First-principles data

DFT (PBE) gives BaSrTi2O6 in Fm-3m a volume of 12.7 Å³/atom.
PET-OMAD-S (machine-learned potential) gives Ca$_3$Hg$_3$AsP$_2$ in P$\bar{6}$, no. 174 a volume of 22.2 Å³/atom.
DFT-LDA predicts that substitutional chlorine on the sulfur site (Cl$_{S}$) (next to 3 Cd and 3 Mg) in ordered Mg$_{0.5}$Cd$_{0.25}$Zn$_{0.25}$S in R$\bar{3}$m, no. 166 (25% Cl doping) (remark: doubtful) has a net spin moment of the cell of 0.250 μB and a largest spin moment on one atom of 0.068 μB.
DFT (PBE) gives the (110) surface of rock-salt KCl in Fm-3m (15.8 Å film) a mean distance to the nearest neighbour of 3.126 Å, a distance between the film's outermost nuclei of 13.46 Å and a shortest distance between two atoms of 3.074 Å.
DFT (PBEsol) gives Fe4Pt5Ni7 in P-4m2 a lattice constant a of 3.654 Å and a lattice constant c of 14.70 Å.
rev-vdW-DF2 gives ordered W$_{0.5}$Mo$_{0.5}$STe in Cm, no. 8 a volume of 22.2 Å³/atom.
DFT (PBE) predicts that the (001) face of TiGeSi in C2/c, no. 15 (4.3 Å thick film) (remark: doubtful: it includes the strain energy of another functional's geometry) has a surface energy of 1.53 J/m2.
BLYP gives a neutral oxygen vacancy defect (Vac$_{O}$) (site 3 of 3) in NbTi$_3$O$_8$ in Cmmm, no. 65 (24-atom cell, chemical potentials of the pure elements) (remark: doubtful: it includes the strain energy of another functional's geometry) a formation energy of 5.18 eV.
PBE0@PBE gives the (10$\bar{1}$0) face of wurtzite zinc sulfide in P6$_3$mc, no. 186 (6.6 Å thick film) an electron affinity of 2.84 eV. Measurements on ZnS (cubic, F-43m) find an electron affinity of 3.9 eV (298 K).
HSE06@PBE gives Te substituting for Se (site 1 of 2) in In3GaSe2S2 in P3m1 (1 in 8) a theoretical widest gap near the Fermi level of 1.026 eV and a theoretical gap between filled and empty levels of 1.026 eV.
DFT (r2SCAN) gives a thin (110)-oriented layer of gallium nitride (thickness: approx. 8 Å) an electron affinity of 3.85 eV.
DFT (PBEsol) gives ordered Hg$_{0.4}$Zn$_{0.6}$Te$_{0.5}$S$_{0.1}$Se$_{0.4}$ in Pm, no. 6 (remark: doubtful: it includes the strain energy of another functional's geometry) a formation energy of -0.34 eV/atom.